formula  symmetry  case  functional  ionization energy [eV]
In2AgSbTe2  #36  (010) surface plane, d_slab = 11.8 Å  DFT-PBEsol  4.78